crystal & symmetry & system & theory & remark & result \\
\hline
wurtzite AlN & P63mc & Mg on Al's site next to a vacancy of N, charge +2, atom: N with 3 Al at 1.83 to 1.88 Å and 1 Mg at 1.98 Å, 2.0 Å from the defect & HSE06 ΔSCF on r²SCAN geometries & such values missed their lab check & N 1s binding energy shift with respect to the pristine bulk 0.32 eV \\
α-cristobalite SiO2(101) with 4.9 single silanols per nm² & - & N atom (in C4H15HfN2O3Si; bonded to 2 C and Si) of the adsorbed product of the step Hf-O-H* + SiH(NMe2)3 → Hf-O-SiH(NMe2)2* + HNMe2 (earlier: HfCl4 binds at O-H and loses Cl as HCl, then H2O replaces the grafted group's Cl with OH, releasing HCl (three times)), coverage 0.61 per nm² & PBEsol ΔSCF on r²SCAN+rVV10 geometries & not checked against measurements; the product may have lower forms & ΔE$_B$(N 1s) relative to gas-phase 3DMAS (N bound to 2 C and Si) 0.51 eV \\
fully strained Al$_{0.25}$Ga$_{0.75}$N epilayer on GaN(0001) & - & N atom (bonded to 1 H at 1.01 Å and 3 Ga at 1.95 Å; bonded to the added H; 3.7 Å into the Al0.25Ga0.75N from the interface at the Ga face (0001) of GaN) at interstitial H (charge +1; 2.7 Å into the Al0.25Ga0.75N from the interface at the Ga face (0001) of GaN) in a stack & PBEsol ΔSCF on HSE06 geometries & atoms' shifts narrowly missed their lab check; one small model of the interface; the alloy is an ordered stand-in; includes this model's interface dipole & N 1s core-level shift relative to the mean binding energy inside defect-free GaN 1.04 eV; N 1s initial-state shift with respect to the average binding energy in the interior of the GaN without the defect 0.63 eV; core-hole screening term in the nitrogen 1s photoemission shift from the mean line inside the GaN before the defect is introduced 0.41 eV \\
wurtzite gallium nitride & P6$_3$mc & Ru dopant on a Ga site, charge +1, atom: N with 1 Ru at 1.95 Å and 3 Ga at 1.98 to 1.99 Å, 1.9 Å from the defect & r²SCAN ΔSCF & such values missed their lab check & N 1s binding energy shift with respect to the pristine bulk 0.82 eV; initial-state contribution to the N 1s core-level shift relative to the perfect crystal 1.15 eV; core-hole screening component of the nitrogen 1s XPS chemical shift vs. the defect-free crystal -0.33 eV \\
bare (110)-oriented molybdenum surface & - & N atom (bonded to 2 C and Si, and to Mo of the surface) of intact adsorbed SiH3(NiPr2), coverage = 0.89/nm2 & RPBE ΔSCF on r²SCAN+rVV10 geometries & not checked against measurements; at best metastable, as a reacted form is lower & shift in N 1s binding energy from that of N bonded to 2 C and Si in SiH$_3$(NiPr$_2$) vapor, after adding the surface's pre-adsorption work function -0.49 eV \\
Si$_3$N$_4$/GaN (polar faces) & - & N atom (bonded to 2 Si at 1.74 to 1.75 Å and 1 Ga at 1.92 Å; 3.0 Å from the defect's centre; 1.1 Å into the amorphous Si3N4 from the interface at the Ga face (0001) of GaN) at an N vacancy (charge 0; spin moment 1 μB; 1.4 Å into the GaN from the interface at the Ga face (0001) of GaN) in a stack & PBEsol ΔSCF on HSE06 geometries & atoms' shifts narrowly missed their lab check; one small model of the interface; the mean of any spin-split line & E$_B$(N 1s, with defect) − E$_B$(N 1s, same atom without defect) -0.06 eV \\
Ru(0001)-p(2×2)-O (θ = 1/4, hcp sites) & - & N atom (bonded to 2 C, and to Ru of the surface) of intact adsorbed pyridine, coverage = 0.99/nm2 & PBEsol ΔSCF on r²SCAN+rVV10 geometries & not checked against measurements & core-level N 1s binding-energy shift (relative to N bonded to 2 C in gaseous pyridine, after adding the adsorbate-free surface's work function) -0.07 eV \\
beta-Ga2O3 & C2/m & N on O's site next to interstitial H, charge 0, on the O site with 3 Ga at 1.84 to 1.94 Å, atom: N with 1 H at 1.03 Å and 3 Ga at 1.88 to 1.96 Å, part of the defect & PBEsol ΔSCF on r²SCAN geometries & such values missed their lab check & N 1s XPS chemical shift vs. N on the O site (q = -1) 1.55 eV \\